Simulation summary

| Formula | Space group | Method | Result |
|---|---|---|---|
| GdO2 | C2/m | HISS | net moment 2.3 μB/atom |
| MoTa$_2$ | C2/m | r²SCAN+SOC | density of states within about 0.2 eV of the Fermi level 0.806 states/eV per atom |